Calculations on LiRuB (space group Fdd2) with r2SCAN yield a shear modulus of 52 GPa and a Young's modulus of 137 GPa.
Calculations on Ba2Be2O7B2 (space group P312, no. 149) with r2SCAN yield a shear modulus of 25.4 GPa and a Young's modulus of 71 GPa.